Calculated properties

GaAlAg₂S₄ in I4̄
functional: PBEsol+D3(BJ)
hole effective mass m_h* harmonically averaged over directions: 0.530 m_0
Hill shear modulus: 18.59 GPa
VRH Young's modulus: 51.76 GPa
highest Γ-point phonon frequency of the simulation cell: 444.1 cm-1
alloy formation enthalpy from the I4̄2d parent compounds AgGaS₂ and AgAlS₂: 1.240 meV/atom
Poisson's ratio from the Hill-averaged bulk and shear moduli: 0.392

TiCdLiNaO₄ in I4̄, -3% biaxial strain parallel to (001)
functional: HSE06
calculated lowest direct bandgap: 5.213 eV

Ga₅P₃Sb₂ in R3m, +2% biaxial strain parallel to (112̄0)
functional: HSE06
strain energy: 9.469 meV/atom
average in-plane normal stress (+ tensile, − compressive): 3.101 GPa

Tl₂SrSb₂ in R3̄m
functional: PET-OMat-S (machine-learned potential)
C44: 13.85 GPa
Poisson's ratio from the Hill-averaged bulk and shear moduli: 0.278
polycrystalline longitudinal sound velocity: 2.656 km/s
shear sound speed (polycrystalline): 1.473 km/s
θ_D^el: 146.6 K

VPt2Al in Fm-3m
functional: SevenNet-0 (machine-learned potential)
remark: without LO-TO splitting
highest-frequency Γ mode without LO–TO splitting: 156 cm-1

ZnCdSe₂ in R3m, +1% biaxial strain parallel to (0001)
functional: r2SCAN
strain component in the direction normal to (0001): -0.731 %

Al₃FeTiZr in R3m
functional: PET-OMat-S (machine-learned potential)
cell volume per atom: 16.0 Å³/atom

Hg₄ZnMgS₅Se in Cm
functional: PET-OMAD-S (machine-learned potential)
incompressibility: 58 GPa

Pt₂Sc₃Mg in P4/mmm
functional: r2SCAN
softest optical mode frequency at q = 0 (negative if unstable): 65.04 cm-1

PbCdAs₂ in I4̄2d
functional: PBEsol
Hill shear modulus: 18.92 GPa
VRH Young's modulus: 50.30 GPa
C11: 64.17 GPa
C12: 41.68 GPa
C13: 41.12 GPa
C33: 65.77 GPa

RhPt3 in Pmmm
functional: HSE06
remark: doubtful: it includes the strain energy of another functional's geometry
energy per atom referenced to the Pm3̄m structure: -13.44 meV/atom

Fe₂BaPAs in I4mm
functional: MS-PBEl
calculated band gap E_g: 0.00 eV

InScN₂ in I4₁/amd
functional: PBEsol
C13: 139.3 GPa
C33: 325.1 GPa
C44: 137.7 GPa
Poisson's ratio from the Hill-averaged bulk and shear moduli: 0.254
polycrystalline longitudinal sound velocity: 7.266 km/s
shear sound speed (polycrystalline): 4.171 km/s

VHf₃N₄ in P6̄m2
functional: r2SCAN+SOC
electronic density of states near the Fermi level (within about 0.2 eV): 0.490 states/eV per atom

Ti₂SiGe₃ in Amm2
functional: HSE06
calculated band gap E_g: 0.00 eV

KLi4NBr2 in R-3m
functional: PBEsol
remark: doubtful
ε_s: 9.9

V₂WSiC₄ in P3m1
functional: LDA
cell volume per atom: 11.1 Å³/atom

VSrP₂O₈ in C2/m
functional: PET-OMat-S (machine-learned potential)
incompressibility: 70 GPa

ZnZr₂ in I4/mmm
functional: r2SCAN
electronic density of states near the Fermi level (within about 0.2 eV): 0.937 states/eV per atom
mean Fermi speed: 3.335 10⁵ m/s

BaMgPH in P63mc, -1% biaxial strain in the (0001) plane
functional: r2SCAN
a: 4.364 Å
unit cell dimension c: 11.07 Å
mass density: 3.520 g/cm^3
⟨d_NN⟩: 2.266 Å
shortest bond length from H to its first coordination sphere: 1.896 Å
maximum first-shell bond length around hydrogen: 1.896 Å

ZnBe₂Se₃ in Cc, +2.4% biaxial strain parallel to (001)
functional: HSE06
calculated lowest direct bandgap: 3.703 eV

Pt₃Se₆S₂ in P1
functional: MACE-MPA-0 (machine-learned potential)
Hill shear modulus: 34.47 GPa
VRH Young's modulus: 86.61 GPa
highest Γ-point phonon frequency of the simulation cell: 300.4 cm-1
Poisson's ratio from the Hill-averaged bulk and shear moduli: 0.256
polycrystalline longitudinal sound velocity: 3.568 km/s
shear sound speed (polycrystalline): 2.042 km/s

PdAgSrSi₂ in I4̄m2
functional: PBEsol
softest optical mode frequency at q = 0 (negative if unstable): 89.57 cm-1
ab-plane electron-phonon resistivity at 300 K: 19.55 uOhm cm
phonon resistivity ρ_ph parallel to c at T = 300 K: 10.97 uOhm cm
λ_e-ph: 0.391
300 K electron mean free path: 8.443 nm

Ga₄P₃Sb in P3m1
functional: r2SCAN
remark: without LO-TO splitting
highest-frequency Γ mode without LO–TO splitting: 373 cm-1